Computed values

Task: estimate the r²SCAN ΔSCF on r²SCAN+rVV10 geometries result for a surface Ti atom (bonded to 5 O and H; 0.8 Å below the adsorbate-free surface's top heavy atom) beside intact adsorbed SiH3(NiPr2) on bare anatase-phase TiO2 (101) substrate (θ = 0.86 nm⁻²) (remark: its lab check passed, but had no case like this; less sure, as electrons probably drifted into a level that the hole pulls down; less sure for a transition metal in a compound).
Answer: Ti 2p3/2 chemical shift referenced to the substrate's own Ti 2p3/2 line -0.21 eV and final-state relaxation term in BE(Ti 2p3/2) − BE(substrate Ti 2p3/2) 0.11 eV